We ran a collision-limit estimate on r2SCAN-D4//PBE0-D3(BJ) on the gas-phase reaction [Ge(NEtMe)2]2 → 2 Ge(NEtMe)2 (remark: not checked against measurements) and found that its log10 of the upper limit to the high-pressure-limit rate constant (s⁻¹) at 200 °C is 12.7.
When the gas-phase reaction HfCl3(NMe2) → HfCl3 + NMe2 is calculated with a collision-limit estimate on ωB97M-V//PBE0-D3(BJ) (remark: not checked against measurements), the log10 of the upper limit to the high-pressure-limit rate constant (s⁻¹) at 200 °C is -25.0, the log10 of the upper limit to the high-pressure-limit rate constant (s⁻¹) at 300 °C is -17.3 and the log10 of the upper limit to the high-pressure-limit rate constant (s⁻¹) at 400 °C is -12.0.
When the gas-phase reaction YCl2(NHtBu) → YCl2 + NHtBu is calculated with a collision-limit estimate on CCSD(T)//PBE0-D3(BJ) (remark: not checked against measurements), the log10 of the upper limit to the high-pressure-limit rate constant (s⁻¹) at 200 °C is -25.1, the log10 of the upper limit to the high-pressure-limit rate constant (s⁻¹) at 300 °C is -17.3 and the log10 of the upper limit to the high-pressure-limit rate constant (s⁻¹) at 400 °C is -11.8.
We ran a collision-limit estimate on r2SCAN-D4//PBE0-D3(BJ) on the gas-phase reaction Si(OMe)3(SMe) → Si(OMe)3 + SMe (remark: not checked against measurements) and found that its log10 of the upper limit to the high-pressure-limit rate constant (s⁻¹) at 200 °C is -21.6, its log10 of the upper limit to the high-pressure-limit rate constant (s⁻¹) at 300 °C is -14.6 and its log10 of the upper limit to the high-pressure-limit rate constant (s⁻¹) at 400 °C is -9.6.